compound	symmetry	system	theory	total magnetic moment difference (cell with one vacancy minus perfect cell) [μ_B]
LiZn2AlSe4	I-42m	neutral Se vacancy	r²SCAN	0.00